Calculated properties

With GGA-PBEsol, we obtain for monoclinic Tl₂CaMn₂Te₄ (#12) a net magnetic moment of 0.0 μB per atom.
With r²SCAN, we obtain for hexagonal Ti₂CoAl₃ (#194) a net magnetic moment of 0.5 μB per atom.